{"compound": "ZrAl2O5", "space_group": "Cmcm, No. 63", "system": "+3% biaxial strain in the (001) plane, other dimensions held", "method": "DFT (r2SCAN)", "mean nearest-neighbour (NN) spacing [Å]": 1.927, "shortest Al nearest-neighbour distance [Å]": 1.856, "largest Al–ligand distance in the first coordination shell [Å]": 2.273}